Computed values

1. SrO2 (Cmcm), +2.25% uniaxial strain along [001]: HSEsol computed smallest direct gap 4.755 eV